DFT results

erbium orthoaluminate [R-3c] by GGA-PBEsol → net moment 0.60 μB per atom
Mn3Mo2Si [R-3m], lattice fixed to that of Nb2Mn3Si by r²SCAN+rVV10 → net moment 0.96 μB per atom
FeSc [Pm-3m] by WC → net moment 0.36 μB per atom
iron(II) diphosphate [C2/m] by LDA → net moment 0.73 μB per atom
TlFeB2O6 [R-3], on the lattice of InFeB2O6 by DSH → net moment 0.50 μB per atom
AlCo6In2Zr3 [Immm] by HSE → net moment 0.77 μB per atom
PtNi2Al [I-4m2] by r²SCAN+rVV10 → net moment 0.23 μB per atom
Mg3NiO4 [Pm-3m], -3% uniaxial strain along [110] by DD-RSH-CAM → net moment 0.00 μB per atom